[PET-OMAD-S (machine-learned potential)] molybdenum mononitride in P63/mmc, No. 194, under biaxial strain of +2.4% in the (10-10) plane: min. optical phonon freq. at Γ (imag. as negative) = 103.0 cm⁻¹
[r2SCAN+D4] potassium hexafluoroiodate(V) in R-3, No. 148: directionally averaged hole effective mass (harmonic mean) = 4.063 m₀
[HSE] Cd3ZnSe3Te in Cm, No. 8 (remark: without LO-TO splitting): highest Γ-point phonon frequency = 191 cm⁻¹
[GGA-PBEsol] AgIrS2 in R-3m, No. 166: directionally averaged hole effective mass (harmonic mean) = 0.643 m₀, Hill-averaged shear modulus G_H = 28.96 GPa, Young's modulus (Voigt–Reuss–Hill average) = 80.09 GPa, elastic modulus C11 = 160.8 GPa, elastic modulus C12 = 68.19 GPa
[r²SCAN] Zn4SSeTe2 in I-42m, No. 121: atomic volume = 24.7 A^3/atom
[rMS-RPBEl] tetragonal copper tetraiodomercurate: formation energy from the elements = -0.17 eV atom⁻¹
[DFT-LDA] Ti2HfC3 in Immm, No. 71: formation energy from the elements = -0.91 eV atom⁻¹
[AM05] In4Se5S in Pm: effective mass of electrons = 0.14 m₀
[HSE06+D3] Se2S in C2, No. 5, under biaxial strain of -0.5% in the (010) plane: atomic volume = 29.0 A^3/atom
[GGA-PBEsol] MgZn2S2Te in Imm2, No. 44, uniaxially strained by -1.6% along [100]: min. optical phonon freq. at Γ (imag. as negative) = 53.17 cm⁻¹, lattice thermal conductivity at 300 K, averaged over x, y and z = 8.148 W m⁻¹ K⁻¹, mean phonon thermal conductivity κ_ph at 300 K, excluding phonon-isotope scattering = 8.457 W m⁻¹ K⁻¹
[GGA-PBEsol] ditantalum pentoxide in Cmmm, No. 65, 6 GPa (remark: without LO-TO splitting): highest Γ-point phonon frequency = 898 cm⁻¹
[HISS] Ti2TaAl3 in Cmmm, No. 65: atomic volume = 16.1 A^3/atom